Pb-type Si dangling bond (•Si≡Si3) near the interface between Si(001) and nitrided SiO2, 1.4 Å into the Si from interface 1; TASK (remark: one site in one model; the same calculation in HSE06 failed its lab check); Fermi energy relative to the Si VBM at which charge states 0 and -1 are equally stable 0.53 eV
Si dangling bond back-bonded to three Si atoms near the interface of a Si(001)/SiO2/HfO2 stack, 0.7 Å into the Si from interface 4, the lower (001) face of Si against SiO2; HSE06 (remark: one site in one model; this method failed its lab check); Fermi energy relative to the Si VBM at which charge states 0 and -1 are equally stable 0.78 eV; depth of the (0/-1) transition level below the Si conduction band edge 0.35 eV; ε(0/-1) − E_VBM, a-HfO2 4.00 eV; trap depth below the conduction band of amorphous HfO2, 0/-1 transition 1.56 eV; ε(0/-1) − E_VBM, a-SiO2 4.55 eV; trap depth below the conduction band of amorphous SiO2, 0/-1 transition 2.92 eV
N vacancy with added 2 F near the interface of Si3N4 on Si(001), 0.1 Å into the Si from interface 1; TASK (remark: one site in one model; the same calculation in HSE06 missed its lab check); Fermi energy relative to the Si VBM at which charge states +1 and 0 are equally stable 0.36 eV